- amorphous Ta2O5 with 4.7 OH per nm², reaction O-Ti(NMe2)3* + H2O → O-Ti(NMe2)2(OH)* + HNMe2 (co-reactant's ligand exchange; following O-H* + Ti(NMe2)4 → O-Ti(NMe2)3* + HNMe2; the grafted Ti is bonded to two O and one OH of the surface), 1.27 nm² cell: ωB97M-V//r²SCAN+rVV10 (remark: r2SCAN+rVV10 missed its lab check on barriers; a barrierless path may exist; a higher saddle may lie on the way; a lower path may exist; one patch of a glass that a learned potential made; other bonds change too; the path ends above the lowest product, and the step's own rise may be far lower) ΔE‡_overall, largest rise from any state to a subsequent one, desorption step included 0.69 eV
- amorphous InGaZnO₄ surface with an OH density of 6.9 nm⁻², reaction O-In(acac)2* + H2O → O-In(OH)(acac)* + Hacac (co-reactant's ligand exchange; following O-H* + In(acac)3 → O-In(acac)2* + Hacac; the grafted In is bonded to two O of the surface), 1.16 nm² cell: ωB97M-V//r²SCAN+rVV10 (remark: r2SCAN+rVV10 missed its lab check on barriers; a higher saddle may lie on the way; one patch of a glass that a learned potential made; the path ends above the lowest product, and the step's own rise may be far lower) ΔE‡_overall, largest rise from any state to a subsequent one, desorption step included 2.25 eV
- α-cristobalite SiO2(101) with 4.9 single silanols per nm², reaction O-AlMeCl* + H2O + H2O → O-AlCl(OH)* + CH4 + H2O (co-reactant's ligand exchange; following O-H* + AlMe2Cl → O-AlMeCl* + CH4; the grafted Al is bonded to one O and one OH of the surface), 1.63 nm² cell: ωB97M-V//r²SCAN+rVV10 (remark: r2SCAN+rVV10 missed its lab check on barriers; the path ends above the lowest product, and the step's own rise may be far lower) ΔE‡_overall, largest rise from any state to a subsequent one, desorption step included 1.70 eV
- hydroxylated m-HfO₂(1̄11), OH_t = 2.3 nm⁻² and OH_br = 2.3 nm⁻² (t = terminal, br = bridging), reaction O-H* + O-Sn(NMe2)3* → (O)2Sn(NMe2)2* + HNMe2 (later ligand exchange; following O-H* + Sn(NMe2)4 → O-Sn(NMe2)3* + HNMe2; the grafted Sn is bonded to two O of the surface), 1.31 nm² cell: ωB97M-V//r²SCAN+rVV10 (remark: r2SCAN+rVV10 missed its lab check on barriers; other bonds change too) ΔE‡_overall, largest rise from any state to a subsequent one, desorption step included 2.08 eV
- outward diffusion of H at the Si/Ti-terminated TiSi(210) surface, axes b < c < a, 1.0 H atoms/nm², from its most stable site 2.15 to 4.3 Å deep to that up to 2.15 Å deep: BEEF-vdW on rescaled rev-vdW-DF2 geometries (remark: not checked against measurements) effective barrier for the overall process, ZPE not included 0.65 eV
- outward N diffusion at the (111) surface of ferromagnetic Ni, 2.1 N atoms/nm², from its most stable site 2.15 to 4.3 Å deep to that up to 2.15 Å deep: BEEF-vdW on rescaled rev-vdW-DF2 geometries (remark: the same calculation in rev-vdW-DF2 missed its lab check) effective barrier for the overall process, ZPE not included 1.51 eV
- inward diffusion of B at the Si/Ti-terminated C54-TiSi₂(131) surface, axes a < b < c, 1.4 B atoms/nm², from its most stable site on the surface to that up to 2.15 Å deep: RPBE on rescaled rev-vdW-DF2 geometries (remark: not checked against measurements; a lower minimum on the outer side makes the barrier from there higher; the saddle leads to a state with a displaced host atom) effective barrier for the overall process, ZPE not included 0.42 eV
- outward N diffusion at RuAl(110) (Al/Ru termination), 1.3 N atoms/nm², from its most stable site 2.15 to 4.3 Å deep to that up to 2.15 Å deep: BEEF-vdW on rescaled rev-vdW-DF2 geometries (remark: not checked against measurements) effective barrier for the overall process, ZPE not included 1.33 eV
- MgF2(110), ligand transfer F* + Ga(CH3)3 → CH3* + GaF(CH3)2, which hands CH3 to a top Mg atom (originally bonded to 5 F), 1.58 nm² cell: rev-vdW-DF2//r²SCAN+rVV10 (remark: r2SCAN+rVV10 missed its lab check on barriers; a higher saddle may lie on the way; a lower path may exist; no saddle was found; the ligand ends on another atom) max_(i<j) (E_j − E_i) along the reaction path, including desorption 2.36 eV
- inward migration of sulfur at the Al/Co-terminated (110) surface of CoAl, 1.5 S atoms/nm², from its most stable site on the surface to that 2.15 to 4.3 Å deep: BEEF-vdW on rescaled rev-vdW-DF2 geometries (remark: not checked against measurements; the saddle leads to a state with a displaced host atom) effective barrier for the overall process, ZPE not included 7.77 eV
- clean (101̄0) facet of GaN, etch step *NH2 + *NH → *N + NH3(g) (NH3 forming from NH2 and a neighbouring NH; once the site has reacted with 3 HBr), 0.99 nm² cell: HSE06-D3(BJ)//r²SCAN+rVV10 (remark: not checked against measurements; a better way to the gas may need less; a higher saddle may lie on the way; includes a rearrangement after desorption; the initial surface may have a lower form) ΔE_overall (maximum of later-state minus earlier-state energy, incl. desorption) 4.08 eV
- bulkward diffusion of C at Co(0001) (ferromagnetic), 2.1 C atoms/nm², from its most stable site up to 2.15 Å deep to that 2.15 to 4.3 Å deep: r²SCAN+rVV10 on rescaled rev-vdW-DF2 geometries (remark: the same calculation in rev-vdW-DF2 missed its lab check; a lower route may have been missed) effective barrier for the overall process, ZPE not included 1.91 eV
- δ-phase ZnCl₂(100), ligand transfer Cl* + Sn(acac)2 → acac* + SnCl(acac), which hands acac to a top Zn atom (originally bonded to 4 Cl), 1.82 nm² cell: r²SCAN+rVV10 (remark: this method missed its lab check on barriers; a lower path may exist; includes a rearrangement after desorption; no saddle was found) max_(i<j) (E_j − E_i) along the reaction path, including desorption 1.09 eV
- inward diffusion of F at the Si-terminated ZrSi2(021) surface, axes c < a < b, 1.6 F atoms/nm², from its most stable site on the surface to that up to 2.58 Å deep: r²SCAN+rVV10 on rescaled rev-vdW-DF2 geometries (remark: not checked against measurements) effective barrier for the overall process, ZPE not included 2.89 eV
- F diffusion into the Cu(111) surface, the most weakly bound atom of an adsorbed layer of 5.9 F atoms/nm² (3 per cell), with the others left on the surface, from its most stable site on the surface to that up to 2.15 Å deep: r²SCAN+rVV10 on rescaled rev-vdW-DF2 geometries (remark: not checked against measurements; a lower route may have been missed; the saddle leads to a state with another adatom moved) effective barrier for the overall process, ZPE not included 2.54 eV
- GaF3(01-12) at its fivefold site, ligand transfer F* + SiHCl(CH3)2 → H* + SiFCl(CH3)2, which hands H to a top Ga atom (originally bonded to 5 F), 2.01 nm² cell: rev-vdW-DF2//r²SCAN+rVV10 (remark: r2SCAN+rVV10 missed its lab check on barriers; a lower path may exist; a more strongly bound state lies off this path) max_(i<j) (E_j − E_i) along the reaction path, including desorption 0.88 eV